one Br atom on free-standing graphene with a divacancy whose 4 rim atoms are replaced by N and O in turn was studied in transition-state theory on RPBE-D3(0) on r²SCAN+rVV10 geometries (remark: not checked against measurements; bonds of the sheet break open; the atom probably desorbs more easily than it passes; rough, by a factor of ten or more; no tunnelling), where its log_10[k(25 °C)/s⁻¹] for crossing the sheet-penetration barrier from the site where it lands equals -39.0 and its log_10[k(400 °C)/s⁻¹] for crossing the sheet-penetration barrier from the site where it lands equals -11.0.